Simulation summary

r2SCAN meta-GGA run on CdBeSi2As4 (I-4, #82) finished: refractive index for light polarized perpendicular to the c axis = 3.254, nc = 3.307
r2SCAN meta-GGA run on Hg(OH)F (P212121) finished: na = 1.807, refractive index for polarisation parallel to the b-axis = 1.781, nc = 1.960
r2SCAN and r2SCAN+rVV10 run on MoO2Cl2·H2O (Pmn21) finished: na = 1.963, refractive index for polarisation parallel to the b-axis = 1.991, nc = 1.699
r2SCAN meta-GGA run on Cu2GaAlS4 (I-4) finished: refractive index for light polarized perpendicular to the c axis = 2.586, nc = 2.570
r2SCAN meta-GGA run on YHSe (P-6m2, #187) finished: refractive index for light polarized perpendicular to the c axis = 2.796, nc = 2.800
r2SCAN and r2SCAN+rVV10 run on BiCu2GaSe4 (I-42m) finished: refractive index for light polarized perpendicular to the c axis = 3.335, nc = 3.126
r2SCAN and r2SCAN+rVV10 run on TlSbP2S6 (P21, #4) finished: refractive index for polarisation parallel to the b-axis = 2.497, refractive index for light polarized at θ = 61° from z and φ = 180° from x = 2.533, refractive index for light polarized at θ = 29° from z and φ = 0° from x = 2.687
r2SCAN and r2SCAN+rVV10 run on Al4CdSb4S (R3m, #160) finished: refractive index for light polarized perpendicular to the c axis = 3.034, nc = 3.025